First-principles data

compound; case; functional; remark; d(C–H) [Å]; d(C–Cl_ads) [Å]
a-SiO₂ (4.1 Si-CH₃/nm²); "surface C atom (bonded to 3 H, and to Cl of the adsorbate; 0.9 Å below the adsorbate-free surface's top heavy atom) beside reacted Cl2 (split into CH3Cl (with CH3 from the slab, with no bond to the surface) and Cl (on Si)), θ = 0.69 nm⁻²"; r²SCAN+rVV10; "one small patch, and a learned potential made the glass; other products may be lower"; 1.09; 1.79